Compound  Symmetry  Case  expt.  Theory  Remark  Result
SnNi2Lu5  I4/mcm, tetragonal  treated as non-magnetic  -  DFT (r2SCAN)  -  mass density 10.21 g/cm³; cohesive energy 4.75 eV/atom; density of states at the Fermi level 0.767 per eV per atom
La5GeTe4  I4/m, tetragonal  -  -  r2SCAN+rVV10  -  volume 33.3 Å³/atom
In2HgSe3  R3m, rhombohedral  -  -  r2SCAN+rVV10  without spin-orbit coupling  calculated VBM–CBM gap 0.00 eV
ErVO4  I41/amd  -  -  DFT (r2SCAN)  -  ΔH_f -3.32 eV/atom
Zr2Y3Sb3  P63/mcm, hexagonal  -  -  r2SCAN+rVV10  -  mass density 6.76 g/cm³; formation energy ΔE_cp relative to the most competing phases 31 meV atom⁻¹; cohesive energy 5.22 eV/atom; density of states at the Fermi level 0.52 per eV per atom
monoclinic iron(III) sulfate  -  -  ordered moment = 4.52 μB (monoclinic, for Fe, neutron diffraction)  hybrid DFT (HSE06)  the magnetic order is undecided  largest site-resolved magnetic moment 4.10 Bohr magnetons; saturation magnetization 0.00 T; lowest energy among non-FM spin configurations, referenced to FM -14 meV per magnetic atom
SrGe2O5  Pbam, orthorhombic  -  -  Boltzmann equation in the hybrid HSE06  -  off-diagonal share of the phonon thermal conductivity at 300 K calculated with HSE06 5.78 %; ratio of largest to smallest principal lattice thermal conductivity at 300 K from the phonon Boltzmann equation at the HSE06 level 1.54; κ_L along the lowest-κ direction at 300 K (HSE06, BTE) 7.56 W m-1 K-1; mean relative phonon linewidth at 300 K (HSE06) 1.5 %; average κ_L at 300 K (HSE06, BTE) 9.25 W m-1 K-1
Cu3BaO4  Cmmm, orthorhombic  -  -  Boltzmann equation in r2SCAN+U  -  κ_C/(κ_P + κ_C) at T = 300 K (r2SCAN+U phonon BTE) 6.46 %; mode-averaged phonon linewidth normalized by frequency at 300 K in r2SCAN with a Hubbard U correction 2.6 %
CdNiP2O7  C2  -  -  r2SCAN+U  -  frequency of the lowest Γ-point optical mode 66 1/cm
gamma-selenium dioxide  -  -  -  HSE06+D3  -  total magnetic moment per atom 0.00 μB/atom
InNa  Fd-3m, cubic  -  -  DFT (r2SCAN)  -  K_0 28 GPa
Mo2CaO4  Fd-3m, cubic  -  -  r2SCAN+U with independent particles and r2SCAN+U's gap, at long wavelengths  -  zero-frequency birefringence at the independent-particle level 0.001; static refractive index in the independent-particle approximation 2.10